First-principles data

| Crystal | Symmetry | Case | Functional | Result | measured |
|---|---|---|---|---|---|
| Cu3CSe | Pmmm | +1% uniaxial strain along [100] | SevenNet-l3i5 (machine-learned potential) | elastic strain energy 0.452 meV per atom; applied uniaxial stress (σ > 0 for tension) 1.005 GPa | - |
| B2 AlCo | - | - | vdW-DF-cx | density of electronic states g(E) within roughly 0.2 eV on either side of the Fermi level 0.524 states/eV per atom; average v<sub>F</sub> 2.991 10⁵ m/s; VRH shear modulus G 111.6 GPa; Hill-averaged Young's modulus 277.7 GPa; elastic tensor component C<sub>11</sub> 278.5 GPa; elastic tensor component C<sub>12</sub> 131.8 GPa | Young's modulus 300 GPa (B2, 250 K) |